compound, symmetry, case, theory, remark, result
CdSbO3, R3, -, SevenNet-l3i5 (machine-learned potential), -, Hill-averaged shear modulus GH 30.27 GPa; Hill Young's modulus EH 82.70 GPa; C11 173.3 GPa; C12 117.8 GPa; C13 64.96 GPa; C33 122.4 GPa
Cu8Al, I4/mmm, "(110) surface, 10.8 Å film", r2SCAN+D3(BJ)-ATM, doubtful, average DOS within approximately ±0.2 eV of the Fermi level 0.379 states/eV per atom
MgSnZn2O4 (magnesium tin zinc oxide), Cm, "gold incorporated on the zinc sublattice (site 2 of 2), 1 in 8", DFT (LDA), -, calculated largest spacing between adjacent energy levels near the Fermi level 0.385 eV; calculated energy gap between occupied and unoccupied states 0.000 eV
PoBiBr, P3m1, "sheet, 3 layers", r2SCAN+D3(BJ), -, average nearest-neighbour interatomic distance 3.095 Å; vertical distance between the top and bottom atoms 16.96 Å; mean layer spacing 6.679 Å